Computed values

formula, symmetry, system, measured, functional, remark, surface energy [J/m2]
gold (Au), -, "(110)-oriented surface, film thickness 4.3 Å", "Au (fcc, Fm-3m): mean surface energy 1.4 J/m² (solid surface tension)", PBEsol+D3(BJ), doubtful: it includes the strain energy of another functional's geometry, 2.00
orthorhombic intermetallic NiRhCuAl, No. 25, "(110)-oriented surface, film thickness 8.6 Å", -, MACE-MPA-0 (machine-learned potential), -, 1.32
Fe2CoPd, P4/mmm, "(110) surface, 3.9 Å film", -, EAM (force field), -, 1.76
monoclinic Ge₄SSeTe₂, No. 8, "(010)-oriented surface, film thickness 8.0 Å", -, PBE, doubtful: it includes the strain energy of another functional's geometry, 0.14
orthorhombic titanium monosilicide (TiSi), No. 65, "(010)-oriented surface, film thickness 4.2 Å", -, PET-OMat-S (machine-learned potential), -, 1.02
monoclinic intermetallic CoCu₄, No. 12, "(100)-oriented surface, film thickness 10.9 Å", -, SevenNet-0 (machine-learned potential), -, 1.50
orthorhombic hafnium titanium silicide HfTiSi₂, No. 26, "(010)-oriented surface, film thickness 10.2 Å", -, RPBE, doubtful: it includes the strain energy of another functional's geometry, 2.22
cubic palladium ditelluride (PdTe₂), No. 205, "(001)-oriented surface, film thickness 16.7 Å", -, r2SCAN, -, 0.25
orthorhombic tridymite (silica), No. 20, "(110)-oriented surface, film thickness 4.4 Å", "SiO2 (amorphous): mean surface energy 0.26 J/m² (296 K, total surface energy, anhydrous, heat of solution)", MACE-MPA-0 (machine-learned potential), -, 0.57
tetragonal hafnium zirconium carbide HfZrC₂, No. 123, "(110)-oriented surface, film thickness 4.6 Å", -, PBEsol, -, 1.97
Sr4In2PN, Amm2, "(010) surface, 3.9 Å film", -, r²SCAN+SOC, doubtful: it includes the strain energy of another functional's geometry, 0.63
RhSn, P213, "(001) surface, 7.6 Å film", -, LDA, -, 1.29